DFT results

BaPt2P [I41/amd]; r2SCAN+rVV10; E_form: -1.00 eV/atom
CoN2P [Fdd2]; r2SCAN; E_form: -0.19 eV/atom
TaFeCo4 [P4/mmm]; r2SCAN; E_form: -0.08 eV/atom
Heusler Co2NbSn; r2SCAN; E_form: -0.13 eV/atom
In5RbSe8 [C2/m], treated as non-magnetic; r2SCAN; E_form: -0.78 eV/atom
AcGaO6SrTi [P42/mmc]; PBE0; E_form: -3.06 eV/atom
RbO2 [I4/mmm]; r2SCAN+rVV10; E_form: -0.97 eV/atom [observed: RbO2 (tetragonal CaC2 type, I4/mmm): formation enthalpy = -285 kJ/mol (298 K)]
Po2Te [C2]; r2SCAN; E_form: -0.04 eV/atom
Hg3In6P5S4 [I-4m2]; r2SCAN+rVV10; E_form: -0.30 eV/atom
AlNi5Te2 [I4/mmm]; r2SCAN+rVV10; E_form: -0.34 eV/atom
CrWO4 [P-421m]; HSE06; E_form: -2.15 eV/atom
ZrW2N4 [P-31m]; r2SCAN; E_form: -1.02 eV/atom
O13P4SZr2 [C2]; r2SCAN+rVV10; E_form: -2.60 eV/atom
C2NTi6 [P42/mnm]; r2SCAN; E_form: -0.99 eV/atom
Ge3Nb12Sn [Fm-3]; r2SCAN; E_form: -0.30 eV/atom
Ge4Mo3N9 [P63/mmc]; r2SCAN; E_form: -0.33 eV/atom
La3As2Se [Immm]; r2SCAN+rVV10; E_form: -2.04 eV/atom
BiHfRh [Pnma]; r2SCAN+rVV10; E_form: -0.45 eV/atom
Ag3O2Rb4 [P321]; r2SCAN+rVV10; E_form: -0.54 eV/atom
CdSiSe2S [C2221]; r2SCAN; E_form: -0.67 eV/atom
GeNiO3 [C2/c]; r2SCAN+U; E_form: -1.66 eV/atom
NaBaMgGeN3 [C2/m]; r2SCAN; E_form: -0.62 eV/atom
MgBeSe2 [P-4m2]; r2SCAN+rVV10; E_form: -1.12 eV/atom
Tl2CuAsO4 [P21/c]; r2SCAN+U; E_form: -1.12 eV/atom